Simulation summary

Formula; Space group; Case; Method; Remark; Result
orthorhombic NbMo3S8; Imm2, orthorhombic; -0.5% (001) biaxial strain; GFN1-xTB (tight binding); -; density of states within about 0.4 eV of the Fermi energy 0.328 states/eV per atom
Os2B3C; Pmn21; at 12 GPa; r2SCAN; -; density of states within about 0.4 eV of the Fermi energy 0.341 states/eV per atom
monoclinic TiPt7Si5Ge3; Pm, monoclinic; -; LDA; -; density of states within about 0.4 eV of the Fermi energy 0.395 states/eV per atom
tetragonal PdNi2Si3; P4mm, tetragonal; -; LDA; -; density of states within about 0.4 eV of the Fermi energy 0.278 states/eV per atom
tetragonal Hf3NbO8; P-4m2, tetragonal; (110) biaxial strain, ε_∥ = +1.6%, ε_⊥ = 0; r2SCAN; doubtful: the average over energy may be far from the value at the Fermi level itself, and can even change the other way; density of states within about 0.4 eV of the Fermi energy 0.255 states/eV per atom
ThPd4Al8; I4/mmm; on the lattice of ThCu4Al8; AM05; -; density of states within about 0.4 eV of the Fermi energy 0.324 states/eV per atom
hexagonal WNbS3Te; P-6m2, hexagonal; uniaxial [11-20] strain of -2.4%; PBE+D3(BJ); -; "density of states within about 0.4 eV of the Fermi energy 0.377 states/eV per atom; total energy per atom referenced to zero strain 5.875 meV per atom; σ (uniaxial, tension positive) -3.979 GPa"
trigonal YTiZr2; P3m1, trigonal; -; r2SCAN; -; density of states within about 0.4 eV of the Fermi energy 1.155 states/eV per atom